Computed values

gaseous CrO2H(NMe2)⁻, doublet, anion of: (dimethylamido)hydridodioxochromium
functional: ωB97X-D3(BJ)
Hirshfeld spin density on the terminal H of the central Cr atom: 0.00
Hirshfeld spin on the dimethylamide ligand: 0.07